First-principles data

monoclinic TaPt$_2$Se$_2$S$_3$Te [Cm, #8] by r2SCAN+D3(BJ) => average distance from Se to its 3 nearest neighbors 2.539 Å, average distance from S to its 3 nearest neighbors 2.473 Å